thermal (plasma-free) ALD of Rh on Rh(111), Rh(acac)(CO)2 + H2 chemistry, doses: 10 Pa for 2 s then 100 Pa for 10 s, with 5 s purges, acac: acetylacetonate by a mean-field microkinetic model on r²SCAN+rVV10//rev-vdW-DF2 (worse than guessing on published processes) (remark: this model missed its lab check; the model has no sink for the precursor's carbon, so any that stays limits growth; the slab's lower magnetic state isn't used; no growth of Rh; that may be false, as this functional puts deposition too far uphill) → net Rh loading per cycle at T = 100 °C 0.00 atoms/nm²